Computed values

With EAM (force field), we obtain for AlCu2Ni3(0001) (P-3m1, No. 164) (6.2 Å thin film) an E_surf of 1.52 J/m^2.
With HSEsol, we obtain for CaCuLaTe3(110) (P21/m, No. 11) (7.7 Å thin film) (remark: doubtful: it includes the strain energy of another functional's geometry) an E_surf of 0.47 J/m^2.